DFT results

Task: estimate the r²SCAN+U result for rutile germanium(IV) oxide.
Answer: net magnetic moment μ 0.00 μ_B/atom

Q: What does HSEsol give for CaSiP₂ (space group P4₁2₁2, tetragonal)?
A: The net magnetic moment μ is 0.00 μ_B/atom.

Task: estimate the r²SCAN result for the La-Pb compound La₂Pb₃ (space group P1̄, triclinic).
Answer: net magnetic moment μ 0.00 μ_B/atom

Q: What does r²SCAN+U+rVV10 give for 2H delafossite silver cobaltite?
A: The net magnetic moment μ is 0.00 μ_B/atom.

Task: estimate the r²SCAN result for the Sc-Ni-Cu compound Sc₈NiCu₂ (space group C2/m, monoclinic) (remark: the magnetic order is undecided).
Answer: net magnetic moment μ 0.16 μ_B/atom

Q: What does r²SCAN+rVV10 give for PdTiTe₂ (palladium titanium telluride) (space group P3̄m1, trigonal) (remark: the magnetic order is undecided)?
A: The net magnetic moment μ is 0.00 μ_B/atom.

Q: What does HSEsol give for La2Ta2(TeO4)(PO4)4(SO4) (space group P1)?
A: The net magnetic moment μ is 0.00 μ_B/atom.

Q: What does r²SCAN give for AgInSiSe₄ (space group I4̄, tetragonal)?
A: The net magnetic moment μ is 0.00 μ_B/atom.